Calculated properties

r2SCAN+rVV10 run on Pb2UTeO8 (P21/c) finished: E_f = -2.01 eV per atom
r²SCAN run on Ga3AgY2 (P3m1) finished: E_f = -0.65 eV per atom
r2SCAN+rVV10 run on MnNiSi (Pnma) finished: E_f = -0.54 eV per atom
HSEsol run on ZnCu2GeTe2S2 (Pmn21) finished: E_f = -0.42 eV per atom
r²SCAN run on Sn3Ti16CuO40 (P1) finished: E_f = -2.92 eV per atom
r2SCAN+rVV10 run on PdCuAsSe2 (Cmc21) finished: E_f = -0.32 eV per atom
r²SCAN run on Mg31NaGe16 (I-43m) finished: E_f = -0.34 eV per atom
r²SCAN run on AlHf24Ge15 (Imm2) finished: E_f = -0.73 eV per atom
vdW-DF-cx run on Ge2Se3 (R-3m) finished: E_f = -0.22 eV per atom
r²SCAN run on Pd2Dy2Ge3 (Cmcm) finished: E_f = -0.92 eV per atom
r²SCAN run on ordered TaTe0.5S1.5 (P3m1) finished: E_f = -0.97 eV per atom
r²SCAN run on Nb3Zn3N (Fd-3m) finished: E_f = -0.61 eV per atom
HSE06+D3 run on InZn2NaTe4 (I-42m) finished: E_f = -0.54 eV per atom
r2SCAN+rVV10 run on BiTa2O6F (Imma) finished: E_f = -2.73 eV per atom
HSE run on HfMoO5 (C2/c) finished: E_f = -2.58 eV per atom
r²SCAN run on GdNaO2 (R-3m) finished: E_f = -2.93 eV per atom
HSE run on Zn2AsI (I-42d) finished: E_f = -0.44 eV per atom
r²SCAN run on Co2TmSi2 (I4/mmm) finished: E_f = -0.78 eV per atom
r²SCAN run on Cu24Sn3RuW4S32 (I-42m) finished: E_f = -0.42 eV per atom
r2SCAN+rVV10 run on AuAlTeS (Cc) finished: E_f = -0.53 eV per atom
GGA-PBEsol run on Zr4SiN2 (Cmcm) finished: E_f = -1.43 eV per atom
r²SCAN run on Co2MgDy2 (Immm) finished: E_f = -0.09 eV per atom
HSE run on SnMg2O4 (Pbam) finished: E_f = -2.29 eV per atom
r²SCAN run on TiAl2Ca3Si3O13F2 (Cc) finished: E_f = -3.40 eV per atom
optB86b-vdW run on GeSiSe3 (P21/c) finished: E_f = -0.31 eV per atom
r²SCAN run on Sb2O3 (Fd-3m), spin polarization neglected finished: E_f = -1.41 eV per atom [measured: Sb2O3 (cubic, Fd-3m): formation enthalpy -708.8 kJ/mol (298 K)]
r²SCAN run on CdAuCa (Pnma) finished: E_f = -0.67 eV per atom
r²SCAN run on Zr5Si2Bi2 (Cmce) finished: E_f = -0.75 eV per atom
r²SCAN run on OsMo2B2 (P4/mbm) finished: E_f = -0.27 eV per atom
r²SCAN run on CuTi2N (P63/mmc) finished: E_f = -0.99 eV per atom
r²SCAN run on PdNbB (Pnma) finished: E_f = -0.45 eV per atom
HSE run on InGeTe (R-3m) finished: E_f = -0.27 eV per atom